Computed values

compound	symmetry	case	functional	remark	result
indium mononitride	P6_3mc	slip by 1/3[2-1-10] on (0001), shuffle-set slip	PBEsol on r2SCAN geometries	not checked against measurements	unstable stacking fault energy (relaxed only along the normal) 1411 mJ/m²
osmium	P6_3/mmc	slip by 1/3[-12-10] on (10-10), 2% in-plane biaxial compression	RPBE on r2SCAN geometries	not checked against measurements	unstable stacking fault energy (also relaxed sideways) 1234 mJ/m²
zinc monoxide	P6_3mc	slip by 1/3[-1-123] on (11-22), d = 1.04 Å between the atomic planes on either side of the cut	r2SCAN	not checked against measurements	unstable stacking fault energy (relaxed only along the normal) 1680 mJ/m²; fraction of the slip at the energy's maximum (relaxed only along the normal) 0.75; greatest restoring stress (relaxed only along the normal) 19.28 GPa
indium monophosphide	F-43m	slip by 1/6[11-2] on (111), slip between the narrowly spaced planes (glide set), 10×10²⁰ conduction electrons per cubic centimetre	PBEsol on r2SCAN geometries	not checked against measurements	unstable stacking fault energy (relaxed only along the normal) 1085 mJ/m²; fault energy after the whole slip (relaxed only along the normal) 20.3 mJ/m²
titanium	P6_3/mmc	slip by 1/3[-12-10] on (10-10), ε_∥ = +2% (biaxial, in-plane, tension positive)	r2SCAN	not checked against measurements; this method probably overstates the magnetism	unstable stacking fault energy (relaxed only along the normal) 376 mJ/m²; fraction of the slip at the energy's maximum (relaxed only along the normal) 0.42; greatest restoring stress (relaxed only along the normal) 4.81 GPa
titanium monoaluminide	P4/mmm	slip by 1/6[11-2] on (111), ε_zz = −3% (z ∥ plane normal), enthalpy at the corresponding fixed σ_zz	RPBE on r2SCAN geometries	not checked against measurements	unstable stacking fault energy (relaxed only along the normal) 384 mJ/m²; fault energy after the whole slip (relaxed only along the normal) 168 mJ/m²
gallium monoarsenide	F-43m	slip by 1/2[1-10] on (111), shuffle-type slip, 2×10²⁰ h⁺/cm³ of free carriers	r2SCAN	not checked against measurements	unstable stacking fault energy (relaxed only along the normal) 1344 mJ/m²; fraction of the slip at the energy's maximum (relaxed only along the normal) 0.5; greatest restoring stress (relaxed only along the normal) 11.28 GPa
BN	F-43m	slip by 1/6[11-2] on (111), in the glide set, under 2% tensile biaxial strain in the plane	LDA on r2SCAN geometries	not checked against measurements	unstable stacking fault energy (relaxed only along the normal) 3249 mJ/m²; fault energy after the whole slip (relaxed only along the normal) 246 mJ/m²
gallium monophosphide	F-43m	slip by 1/6[11-2] on (111), glide set, ε_zz = +3% with z normal to the slip plane, energies as enthalpies at the resulting constant σ_zz	LDA on r2SCAN geometries	not checked against measurements	unstable stacking fault energy (relaxed only along the normal) 1356 mJ/m²; fault energy after the whole slip (relaxed only along the normal) 27.6 mJ/m²
gallium mononitride	P6_3mc	slip by 1/3[-12-10] on (10-10), 1.83 Å between the planes across the cut, both in-plane directions shortened by 2%	HSE06 on r2SCAN geometries	not checked against measurements	unstable stacking fault energy (relaxed only along the normal) 2416 mJ/m²
aluminium arsenide	F-43m	slip by 1/2[1-10] on (111), cut through the narrowly spaced double layer, i.e. the glide set	LDA on r2SCAN geometries	not checked against measurements	unstable stacking fault energy (also relaxed sideways) 1336 mJ/m²
hafnium metal	P6_3/mmc	slip by 1/3[1-100] on (0001), 2% in-plane biaxial compression	LDA on r2SCAN geometries	not checked against measurements	unstable stacking fault energy (relaxed only along the normal) 374 mJ/m²; fault energy after the whole slip (relaxed only along the normal) 317 mJ/m²
rhodium aluminide	Pm-3m	slip by [001] on (110), ε_zz = −3% (z ∥ plane normal), enthalpy at the corresponding fixed σ_zz	PBEsol on r2SCAN geometries	not checked against measurements	unstable stacking fault energy (relaxed only along the normal) 1902 mJ/m²
carborundum	F-43m	slip by 1/2[1-10] on (111), shuffle-set slip	PBEsol on r2SCAN geometries	not checked against measurements	unstable stacking fault energy (also relaxed sideways) 3341 mJ/m²
ruthenium monoaluminide	Pm-3m	slip by 1/2[1-11] on (110), stretched by 3% perpendicular to the plane, with the work term for that constant stress included	r2SCAN	not checked against measurements; this method probably overstates the magnetism	unstable stacking fault energy (relaxed only along the normal) 908 mJ/m²; fraction of the slip at the energy's maximum (relaxed only along the normal) 0.5; greatest restoring stress (relaxed only along the normal) 11.53 GPa; fault energy after the whole slip (relaxed only along the normal) 446 mJ/m²
Ta	Im-3m	slip by 1/2[1-11] on (110), under 3% compressive strain along the plane's normal, counting the work against that constant stress	r2SCAN	not checked against measurements	unstable stacking fault energy (relaxed only along the normal) 894 mJ/m²; fraction of the slip at the energy's maximum (relaxed only along the normal) 0.5; greatest restoring stress (relaxed only along the normal) 9.94 GPa